First-principles data

optB88-vdW//rev-vdW-DF2 predicts that COOH* → CO* + OH* on Al-terminated Al3Ta(110) (remark: not checked against measurements) has a reaction energy with each species adsorbed separately of -0.86 eV.
ωB97M-V/SMD//B3LYP-D4 with no outer waters predicts that aqueous [SbF2(OH)4]⁻ (octahedral, singlet) has a HOMO energy of -10.961 eV, an E_LUMO (possibly a diffuse state) of 0.289 eV, a ΔE_solv (continuum model) of -292.1 kJ mol⁻¹ and a dipole moment μ about the centre of mass of 7.47 D.
scalar-relativistic MP2 predicts that a pair of neutral He and Hg atoms in vacuum (different orbitals for different spins, lowest state found) (remark: unlike r2SCAN's) has a 2M_S at R = 0.4 Å of 0.00.
rev-vdW-DF2 predicts that the band of the O-H stretch of hydrogen-bonded OH bonded to two Al (one mode per cell) at the reacting site before the step O-H* + MoF6 → O-MoF5* + HF on hydroxylated α-Al2O3(0001), with 15.3 bridging OH per nm² (1.4 nm² cell) has an avg. bond length (stretching bonds) of 0.986 Å.
PBEsol on r2SCAN+rVV10 geometries gives a freestanding Hf0.5Zr0.5O2 membrane with (111) faces and 3 cation layers, derived from the polar oIII polymorph (Pca2_1) (polarization along c, alternating Hf and Zr planes, 4 O per 45 Å² cell on each surface replaced by 2 F each) (remark: not checked against measurements; includes the effect of the field from its faces' net charge; it may have no barrier to the lower form; only metastable) a surface excess energy per unit area, averaged over the top and bottom surfaces and referenced to the crystal and free HF and H2O at 0 K of -0.701 J/m^2, an energy with respect to the bulk monoclinic (P21/c) phase and isolated HF and H2O molecules at 0 K of -275.5 meV per cation and a reaction energy ΔE_r of the pristine film with HF, releasing H2O, per O replaced by 2 F (negative if favourable) of -1.405 eV.
r2SCAN+rVV10 with HSE06 band edges predicts that interstitial Co in In3AlAs4 (space group P-43m) (an ordered alloy, in the growth that favours it most, with chemical potentials relative to the elements of -0.22 eV for Co) (remark: a lower state may be missing; not checked against measurements) has a formation energy at the VBM for charge state +3 of 1.73 eV, a formation energy at the VBM for charge state +2 of 1.09 eV, a formation energy at the VBM for charge state +1 of 1.28 eV and a defect formation energy E^f for a mid-gap Fermi level of 1.80 eV.
B3LYP-D4/C-PCM with no outer waters predicts that aqueous-phase [TaF4(OH)2]− (geometry: octahedral, multiplicity: 1) has a length of the O–H bond to the most positive H atom of 0.968 Å, a zero point energy E_ZP of 83.9 kJ mol⁻¹ and a ligancy of Ta of 6.
harmonic transition-state theory on r2SCAN+rVV10//rev-vdW-DF2 predicts that cyclo[CH(SiH)CHCHCHCH]* → Cp(ads) + SiH* on the Ni/Si-terminated (111) surface of NiSi (remark: the same calculation in rev-vdW-DF2 missed its lab check on barriers) has a log10(k_f/s⁻¹) at 200 °C of 8.0, a log10(k_f/s⁻¹) at 300 °C of 9.1, a log10(k_f/s⁻¹) at 400 °C of 9.9 and a log10 of the reverse reaction rate per site in s⁻¹ at unit coverages and 300 °C of -1.5.
ωB97M-V/SMD//B3LYP-D4 gives the sixth transition state in the aqueous cleavage of the Si-N bond of Si(NH2)3-NHSiH3 (a cluster model of silicon nitride) by H3PO4 with H3O⁺ (3 further explicit waters, etchant at 1 mol/L, its parts already together, associative path; at this point: Si-N breaks) a Wiberg bond order (WBO) of the silicon–nitrogen bond to the leaving group of 0.07, a charge of the central Si in Knizia's intrinsic atomic orbital scheme of 1.82 e and a leaving-nitrogen IAO charge of -1.02 e.
r2SCAN ΔSCF on r2SCAN+rVV10 geometries predicts that an N atom (in C6H16HfN2; bonded to 2 C and Hf, and to Hf of the surface) of the adsorbed product of the step O-H* + O-Hf(NEtMe)3* → (O)2Hf(NEtMe)2* + HNEtMe (earlier: Hf(NEtMe)4 binds at O-H and loses NEtMe as HNEtMe) on hydroxylated monoclinic HfO2(-111), with 2.3 terminal OH and 2.3 bridging OH per nm² (coverage 0.76 per nm²) (remark: its lab check passed, but had no case like this; the product may have lower forms) has a N 1s binding energy (referenced to the vacuum level of the adsorbate-free surface, calibrated to one measured line) of 402.52 eV.
r2SCAN+rVV10 gives the etch step (*Ge)(*GeH)(*Si)SiH + HF(g) → (*GeH)(*Si)SiHF + *GeH (HF breaking the Si-Ge back bond) on H-terminated Si0.5Ge0.5(100)-(2×1) with one H per dimer atom (Si site with initial bond lengths Si–H 1.49 Å, Si–Si 2.36 Å, Si–Ge 2.40 and 2.45 Å, cleavage of the 2.40 Å bond, 1.22 nm² surface cell) (remark: one random arrangement of the alloy) a Δμ_⊥ per cell (initial surface → TS, outward positive) of -0.07 e Å, a Hirshfeld charge of the reacting Ge in the TS of -0.03 e, a Hirshfeld charge of the reacting Si in the TS of 0.16 e, a Hirshfeld charge of the reacting F in the TS of -0.11 e, a Hirshfeld charge of the reacting H in the TS of 0.06 e and an outward dipole moment of the cell with the products adsorbed, relative to the unreacted surface of -0.12 e Å.
rev-vdW-DF2//r2SCAN+rVV10 predicts that the reaction BH3(g) → BH2* + H* (dissociative adsorption) at the two atoms of one dimer (bare Ge and bare Ge) on clean Ge(001)-(2×1) (surface cell area 2.56 nm²) (remark: r2SCAN+rVV10 missed its lab check on barriers; other bonds change too) has a reverse activation barrier E_a(rev) of 0.21 eV.